Simulation summary

r2SCAN molecular dynamics run on initially bare Si(100), with buckled dimers (p(2×2)), after adding 10.2 Cl per nm², one impact of a neutral 15 eV Ar atom, incident along the normal, aimed at a point 0.1 Å from the middle of the widest gap between the top atoms, on a line that passes 0.29 Å from Cl 1.1 Å below the top and 0.60 Å from Si 3.0 Å below the top, slab at 0 K, depths below the host's highest atom, negative above it (remark: one trajectory, not a mean) finished: depth of the projectile (at 1.3 fs) = -2.57 Å, depth of the projectile (at 8.9 fs) = -1.92 Å, depth of the projectile (at 16.7 fs) = -1.27 Å, depth of the projectile (at 25.2 fs) = -0.64 Å, depth of the projectile (at 29.7 fs) = -0.41 Å, depth of the projectile (at 53.5 fs) = -0.28 Å
r2SCAN molecular dynamics run on rearranged form of amorphous SiO2 with F, one impact of a neutral 50 eV Ar atom, incident along the normal, on a line that passes 0.56 Å from F 1.4 Å below the top and 0.92 Å from Si 2.3 Å below the top, slab at 0 K, at the moment of the greatest force on the projectile (remark: the slab is thin for this impact; one trajectory, not a mean; a learned potential made the glass) finished: depth of the projectile (below the host's highest atom, negative above it) = 0.38 Å